{"formula": "fluorinated m-HfO2 (001) slab, 7.6 bridging F/nm², then 0.9/nm² O each exchanged for 2 F", "case": "recoil ejection of HfF from the surface, kick along the outward normal to the group HfF as a whole with ligands that it shared with its neighbours, which has 5 Hf-O, 1 Hf-F and 1 F-Hf bonds to the surface and whose Hf lies 2.23 Å below the highest atom, 1.06 nm² cell at 0 K", "xc": "r²SCAN molecular dynamics", "remark": "not checked against measurements; may be off, as the trajectory didn't conserve energy well; it passes close to another atom; a weaker kick sends it skimming sideways, and might free it in the end; the threshold for a recoil of one of its atoms alone could be quite different", "E_th (Hf ejected as HfF2O) [eV]": 25.8}
{"formula": "β-Si3N4(10-10) (bare, then 2 N exchanged for 3 O, 3.0/nm²)", "case": "recoil ejection of Si from the surface, kick along the outward normal to the Si atom, which has 2 Si-N and 2 Si-O bonds to the surface and lies 0.88 Å below the highest atom, 1.32 nm² cell at 0 K", "xc": "r²SCAN molecular dynamics", "remark": "not checked against measurements; it probably has to squeeze past another atom", "minimum recoil energy for ejection [eV]": 20.9, "recoil threshold energy normalised by the frozen-atom removal energy": 1.23}